{"compound": "reaction of adsorbed cyclo[C(C(C)(CH2))CCHC(CH3)(O)CHCH] with adsorbed O to adsorbed cyclo[C(C(C)(CH2))CCC(CH3)(O)CHCH] and OH on Ru(10-11)", "method": "RPBE//rev-vdW-DF2", "remark": "not checked against measurements", "reaction energy at infinite separation of the adsorbed species [eV]": 0.50}